Calculated properties

Calculations on Zr at the Σ27 (115)[1-10] symmetric tilt grain boundary in fcc Cu (substituting for Cu 1.0 Å from the boundary plane, one solute atom per 1.00 nm²) with r²SCAN (remark: this method missed its lab check) yield an impurity segregation energy with respect to the substitutional position in bulk Cu (negative = attractive) of -0.61 eV.